r2SCAN meta-GGA gives SrMg2S3 [P-3m1] (T/K = 600) a lattice thermal conductivity κ_L in the a direction of 2.0 W/mK, a κ_lat (b axis) of 2.0 W/mK and a κ_ph ∥ c of 1.7 W/mK.
r2SCAN+rVV10 predicts that La2Se3 [P21/m] (T/K = 600) has a phonon thermal conductivity (κ_ph) of 1.2 W/mK, a κ_L (isotopically pure) of 1.2 W/mK, a polycrystalline lattice thermal conductivity (100 nm grain size) of 1.0 W/mK, a lattice thermal diffusivity of 0.90 mm²/s, a volumetric heat capacity at constant volume of 1.36 MJ/(m³ K) and a heat-capacity-weighted anharmonic phonon linewidth as a percentage of frequency of 3.1.
r2SCAN+rVV10 gives Cu2CrSe4 [I-42m] (at 600 K) a phonon thermal conductivity (κ_ph) of 2.1 W/mK, a κ_L (isotopically pure) of 2.1 W/mK, a polycrystalline lattice thermal conductivity (100 nm grain size) of 1.6 W/mK, a lattice thermal diffusivity of 1.1 mm²/s, a volumetric heat capacity at constant volume of 1.86 MJ/(m³ K) and a heat-capacity-weighted anharmonic phonon linewidth as a percentage of frequency of 3.6.
r2SCAN meta-GGA gives Mg4NF5 [C2/m] (T/K = 300) a lattice thermal conductivity κ_L in the a direction of 2.0 W/mK, a κ_lat (b axis) of 4.4 W/mK and a κ_ph ∥ c of 1.7 W/mK.